Simulation summary

We ran HSE06 on La₂Zn₂Al₄SiGe [Amm2] and found that its density of states within about 0.4 eV of the Fermi energy is 0.393 states/eV per atom and its largest normal-mode wavenumber at the simulation cell's Brillouin-zone center is 326.6 cm^-1.

We ran r²SCAN on Ti₃Au₂In [P4/mmm] and found that its density of states within about 0.4 eV of the Fermi energy is 0.743 states/eV per atom, its DOS spin polarization near EF is 15.64 % and its largest atomic spin magnetic moment is 0.873 μ_B.

We ran PBEsol on ZrTiNbN₃ [P312] and found that its density of states within about 0.4 eV of the Fermi energy is 0.518 states/eV per atom, its VRH shear modulus G is 168.5 GPa, its E_VRH is 420.8 GPa, its elastic tensor component C11 is 475.7 GPa, its elastic tensor component C12 is 131.5 GPa and its elastic tensor component C13 is 179.1 GPa.

We ran r²SCAN on Nb₅VCN₅ [P3m1] and found that its density of states within about 0.4 eV of the Fermi energy is 0.300 states/eV per atom.